DFT results

orthorhombic K5AsS4Br2 in Amm2, no. 38 by r²SCAN with independent particles and HSE06's gap → V_d 22.7, spread of the absorption onset energy E_onset between polarisations 0.25 eV, independent-particle electronic dielectric constant 3.16, photovoltaic efficiency limit for an absorber thickness of 500 nm 0.4 %, abs. coeff. (589 nm) 0.00 per μm
monoclinic KScGe2O6 in C2/c, no. 15 by r²SCAN with independent particles and HSE06's gap → V_d 47.5, spread of the absorption onset energy E_onset between polarisations 0.19 eV, independent-particle electronic dielectric constant 3.10, photovoltaic efficiency limit for an absorber thickness of 500 nm 0.0 %, abs. coeff. (589 nm) 0.00 per μm
triclinic LaBi7Ti6O24 in P1, no. 1 by r²SCAN with independent particles and HSE06's gap → V_d 24.3, spread of the absorption onset energy E_onset between polarisations 0.33 eV, independent-particle electronic dielectric constant 5.40, photovoltaic efficiency limit for an absorber thickness of 500 nm 0.0 %, abs. coeff. (589 nm) 0.00 per μm
cubic hafnium vanadate in Pa-3, no. 205 by r²SCAN+U with independent particles and r²SCAN+U's gap → V_d 9.5, spread of the absorption onset energy E_onset between polarisations 0.00 eV, independent-particle electronic dielectric constant 4.21, abs. coeff. (589 nm) 0.00 per μm, photovoltaic efficiency limit for an absorber thickness of 50 nm 1.5 %
orthorhombic Gd2TiO5 by r²SCAN with independent particles and HSE06's gap → V_d 36.9, spread of the absorption onset energy E_onset between polarisations 0.27 eV, independent-particle electronic dielectric constant 4.04, photovoltaic efficiency limit for an absorber thickness of 30 nm 0.0 %, abs. coeff. (589 nm) 0.00 per μm
rhombohedral Nd6NpO12 in R-3, no. 148 by an independent-particle absorption spectrum (r²SCAN, shifted to HSE06's gap) → V_d 31.5, independent-particle birefringence Δn in the long-wavelength limit 0.046, spread of the absorption onset energy E_onset between polarisations 0.06 eV, independent-particle refractive index in the long-wavelength limit 2.01, independent-particle electronic dielectric constant 4.05, photovoltaic efficiency limit for an absorber thickness of 100 nm 0.0 %